Computed values

We ran r²SCAN+rVV10 on a neutral Ni antisite on the Cu site (Ni_{Cu}) in cubic intermetallic ZrNi4Cu (F-43m, no. 216) (24-atom simulation cell) and found that its DOS near E_F (about ±0.4 eV) is 0.768 states/eV per atom.
We ran GGA-PBEsol on rhombohedral SnGeSeTe (R3m, no. 160) (remark: doubtful: the gap is so narrow that the bands may be inverted) and found that its effective mass of electrons is 0.12 mₑ.
When a (110)-oriented surface of tetragonal Al2SiS (I-42d, no. 122) (3.9 Å thick layer) is calculated with r²SCAN+D4, the surface energy per unit area is 0.7 J/m2.
When a neutral missing Rh atom (V_{Rh}) (site 2 of 3) in orthorhombic strontium rhodium bismuth antimonide Sr2Rh4BiSb3 (C222, no. 21) (30-atom cell, chemical potentials of the pure elements) is calculated with r²SCAN, the ΔE_f is 0.7 eV.
When a neutral interstitial H atom (H_{i}) in tetragonal intermetallic Ba3Ga2 (P4/mbm, no. 127) (40-atom simulation cell) is calculated with r²SCAN+SOC, the DOS near E_F (about ±0.4 eV) is 1.068 states/eV per atom.
We ran r²SCAN on a neutral In vacancy (site 2 of 3) in Ag4CuIn3 (P3m1) (32-atom cell, from the pure elements) (remark: doubtful: the cells may differ in a second way, such as a distortion that only some of them made, so their differences needn't come from the stated change) and found that its ΔE_f is 0.3 eV.
We ran PET-OMat-S (machine-learned potential) on rhombohedral intermetallic Pt3Ag2 (R-3m, no. 166) and found that its min. optical phonon freq. at Γ (imag. as negative) is 33.09 cm^-1.
We ran r²SCAN on a (110)-oriented surface of tetragonal intermetallic Mg3RhAg2 (P4/mmm, no. 123) (11.2 Å thick layer) and found that its DOS near E_F (about ±0.2 eV) is 0.358 states/eV per atom.
We ran PBEsol+DMFT on orthorhombic chromium cobalt boride CrCoB (Fmmm, no. 69) and found that its long-time d-shell moment in the paramagnet (maximum over sites) is 0.324 μ_B and its largest instantaneous d-shell magnetic moment is 1.899 μ_B.
When substitutional Ir on the Co site (Ir_{Co}) in cubic intermetallic ZrTaCo4 (F-43m, no. 216) (1/16 substitution) is calculated with PBEsol+DMFT, the long-time d-shell moment in the paramagnet (maximum over sites) is 0.303 μ_B and the largest instantaneous d-shell magnetic moment is 1.508 μ_B.
When a neutral In-on-Al antisite (site 3 of 5) in InAl5P3As3 (P3m1) (36-atom cell, from the pure elements) is calculated with PET-OMat-S (machine-learned potential), the ΔE_f is 1.0 eV.
When a neutral Ga antisite on the Al site (Ga_{Al}) (3-fold site) in triclinic Ga5Al2N5P2 (P1, no. 1) (28-atom cell, chemical potentials of the pure elements) is calculated with GGA-PBEsol, the ΔE_f is 1.3 eV.